Calculated properties

PF* dissociation into F* and P* on the Si-terminated (101̄1) surface of hexagonal MoSi₂ was studied in rev-vdW-DF2 (remark: not checked against measurements), where its reaction energy (each species adsorbed separately) equals -1.32 eV.
C–H bond cleavage in adsorbed cyclopentadienyl to give cyclo[CCHCHCHCH]* + H* on Al/Ir-terminated IrAl(110) was studied in r²SCAN+rVV10//rev-vdW-DF2 (remark: not checked against measurements), where its reaction energy (each species adsorbed separately) equals 0.38 eV.
Within r²SCAN+rVV10, the etch step *TaOF2 + *F → TaOF3(g) (the Ta is an adatom, and takes F from the terrace) on Ta(110) with 0.8 F per nm² on its terrace (1.23 nm² cell) (remark: not checked against measurements) is found to have a reaction energy (to the separated products) of 4.07 eV, a reaction energy (to the adsorbed products, before desorption) of 0.48 eV and a desorption energy of the gaseous product of 3.58 eV.
Within rev-vdW-DF2//r²SCAN+rVV10, the reaction N-H* + MoCl5 → N-MoCl4* + HCl on α-cristobalite SiO₂(101) with a surface NH₂ density of 4.9 nm⁻² (1.63 nm² cell) (remark: not checked against measurements; the adsorbed by-product has given its proton to another atom; the slab has a lower form; the surface is metastable, as it has a lower form) is found to have a reaction energy (from the separated reactants to the adsorbed products) of -1.11 eV and a desorption energy of the gaseous product of 0.76 eV.